crystal & system & method & remark & q for E$_{VBM}$ ≤ E$_{F}$ ≤ E$_{CBM}$ in a-In$_{2}$O$_{3}$ [e] \\
\hline
O vacancy next to 2 substitutional N on 2 neighboring O sites, near the interface of amorphous HfO$_{2}$ on amorphous In$_{2}$O$_{3}$ & distance from interface 1 into the amorphous HfO$_{2}$: 5.4 Å & HSE06 & one site in one model; shallow levels aren't counted; involves a charge at which two N have bonded as N2 or its anion; the defect moves or rebonds away from this site & 6 \\